With revPBE, we obtain for HfVMo2N4 [Pmm2] an electronic DOS in a window of about ±0.2 eV centered on the Fermi energy of 0.324 states/eV per atom. With PBEsol, we obtain for orthorhombic Fe2PtNi [Pmmm] an electronic DOS in a window of about ±0.2 eV centered on the Fermi energy of 0.630 states/eV per atom, a mean Fermi speed of 4.047 10⁵ m/s, a degree of spin polarisation around EF of -42.17 % and a largest atomic spin magnetic moment of 2.689 μB. With PBE, we obtain for cubic RhIrAl2 [Fm-3m] an electronic DOS in a window of about ±0.2 eV centered on the Fermi energy of 0.325 states/eV per atom, a mean Fermi speed of 4.404 10⁵ m/s, an orientationally averaged unscreened plasma frequency of 4.676 eV and a mean ρ0 × λ over crystal directions of 16.86 10⁻¹⁶ Ω m². With r2SCAN, we obtain for a sheet of Y2C2IBr an electronic DOS in a window of about ±0.2 eV centered on the Fermi energy of 0.307 states/eV per atom.